amorphous InZnO_x (In/Zn = 2/1), hydroxyl's O at an O vacancy holding two H (charge +2) | LAK on r²SCAN geometries (remark: such values missed their lab check; a learned potential made the glass; some sites include a lasting rearrangement of the glass) | site-averaged magnitude of C_Q for ¹⁷O (8 sites): 5.59 MHz | lower end of the range of ¹⁷O C_Q magnitudes across 8 sites: 3.17 MHz | greatest magnitude of C_Q = e²qQ/h for ¹⁷O among 8 sites: 6.61 MHz | 1σ spread in the magnitude of C_Q(¹⁷O) across 8 sites: 1.22 MHz
amorphous InGaZnO_x (In/Ga/Zn molar ratio 1/3/2), O atom (of those within 4 Å) whose 1s level changes most at an O vacancy holding two H (charge 0) | DFT (r2SCAN) (remark: such values missed their lab check; a learned potential made the glass; some sites aren't minima in HSE06; some sites include a lasting rearrangement of the glass) | site-averaged magnitude of C_Q for ¹⁷O (8 sites): 4.22 MHz | lower end of the range of ¹⁷O C_Q magnitudes across 8 sites: 2.69 MHz | greatest magnitude of C_Q = e²qQ/h for ¹⁷O among 8 sites: 5.46 MHz | 1σ spread in the magnitude of C_Q(¹⁷O) across 8 sites: 1.01 MHz
amorphous InGaZnO_x (In/Ga/Zn molar ratio 1/1/2), hydroxyl's O at interstitial H (charge +1) | DFT (r2SCAN) (remark: such values missed their lab check; a learned potential made the glass; some sites include a lasting rearrangement of the glass) | site-averaged magnitude of C_Q for ¹⁷O (34 sites): 5.50 MHz | lower end of the range of ¹⁷O C_Q magnitudes across 34 sites: 2.66 MHz | greatest magnitude of C_Q = e²qQ/h for ¹⁷O among 34 sites: 7.65 MHz | 1σ spread in the magnitude of C_Q(¹⁷O) across 34 sites: 1.18 MHz | mean magnitude of the ¹⁷O quadrupolar coupling constant C_Q over the 7 sites coordinated by 2 In and 1 Zn: 5.37 MHz
amorphous GaZnO_x (Ga/Zn = 1/1), hydroxyl's O at interstitial H (charge +1) | LAK on r²SCAN geometries (remark: such values missed their lab check; a learned potential made the glass; some sites include a lasting rearrangement of the glass) | site-averaged magnitude of C_Q for ¹⁷O (32 sites): 5.97 MHz | lower end of the range of ¹⁷O C_Q magnitudes across 32 sites: 3.17 MHz | greatest magnitude of C_Q = e²qQ/h for ¹⁷O among 32 sites: 7.13 MHz | 1σ spread in the magnitude of C_Q(¹⁷O) across 32 sites: 0.99 MHz | mean magnitude of the nuclear quadrupole coupling constant C_Q of ¹⁷O over the 6 sites bonded to 2 Ga: 6.79 MHz | mean magnitude of the ¹⁷O quadrupolar coupling constant C_Q over the 12 sites coordinated by 1 Ga and 1 Zn: 6.27 MHz
amorphous InGaZnO_x (In/Ga/Zn molar ratio 2/1/3), O atom (of those within 4 Å) whose 1s level changes most at an O vacancy (charge +2) | DFT (r2SCAN) (remark: such values missed their lab check; a learned potential made the glass; some sites include a lasting rearrangement of the glass) | site-averaged magnitude of C_Q for ¹⁷O (30 sites): 2.83 MHz | lower end of the range of ¹⁷O C_Q magnitudes across 30 sites: 1.02 MHz | greatest magnitude of C_Q = e²qQ/h for ¹⁷O among 30 sites: 6.19 MHz | 1σ spread in the magnitude of C_Q(¹⁷O) across 30 sites: 1.37 MHz | mean magnitude of the ¹⁷O quadrupolar coupling constant C_Q over the 3 sites coordinated by 3 In and 1 Zn: 2.00 MHz | mean ¹⁷O abs(C_Q), 5 sites bonded to 1 In, 1 Ga and 2 Zn: 2.69 MHz